[PET-OMat-S (machine-learned potential)] MgSiAsP in I2₁2₁2₁, no. 24 (remark: without LO-TO splitting): ω_max(Γ) = 445 cm⁻¹
[r2SCAN meta-GGA] CdRuPdIn in F4̄3m, no. 216: lowest Γ-point phonon frequency excluding acoustic modes (imaginary reported as negative) = 144.2 cm⁻¹
[GFN1-xTB (tight binding)] V₄WC₄ in I4/m, no. 87: lowest Γ-point phonon frequency excluding acoustic modes (imaginary reported as negative) = 140.6 cm⁻¹
[GGA-PBEsol] TiGe in Cmcm, no. 63 (remark: doubtful): average electron speed at the Fermi level = 2.679 10⁵ m/s